Ta2MgB6 (P6/mmm) by r2SCAN meta-GGA => elastic constant C33 479.2 GPa, elastic constant C44 239.1 GPa, Poisson's ratio (Voigt–Reuss–Hill average) 0.148, longitudinal wave speed c_L in a polycrystal 8.032 km/s, transverse elastic wave velocity in the polycrystal 5.162 km/s, Debye temperature derived from elastic moduli 808.7 K
AgYSe2 (P-421m) by DFT (PBEsol) => V/N 23.5 Å³/atom
PtCs2IClBr2 (Pm) by DFT (PBEsol) => E_f -1.28 eV per atom
Ga4In3P6As (Cm), -2.25% (100) biaxial strain by PET-MAD-S 1.6 (machine-learned potential) => V/N 22.2 Å³/atom
CoAlNO (Pmc21) by DFT (PBEsol) (remark: not the ground state) => net magnetization 0.73 Bohr magnetons per atom
pyrite-type lead(IV) oxide by TM => E_f -0.95 eV per atom; vs experiment: PbO2 (P42/mnm): formation enthalpy = -65.6 kcal/mol, or -0.948 eV/atom (298 K)
ordered Cd0.5Zn0.5CuO2 (Cmmm) by HSE06 hybrid DFT => theoretical band-gap energy 0.00 eV
ScB2N3 (P63/m) by vdW-DF3-opt2 (remark: doubtful: it includes the strain energy of another functional's geometry) => E_f -1.16 eV per atom
ordered Zr0.5Ti0.5Pd (P4/mmm) by SevenNet-0 (machine-learned potential) => V/N 17.6 Å³/atom
InCsSe3 (Cc) by r2SCAN meta-GGA => electron effective mass m* 0.73 m₀
PtMn (P4/mmm), +2% biaxial strain in the (100) plane by MS-PBEl => net magnetization 0.00 Bohr magnetons per atom
ordered Mg0.5Cd0.5Zn2Rh4Si (I4/mmm), [001], [100] shear strain component = +3% by r2SCAN meta-GGA => average nearest-neighbor distance 2.538 Å, shortest Rh–neighbor distance in the first coordination shell 2.499 Å, maximum first-shell Rh–neighbour separation r_max 3.008 Å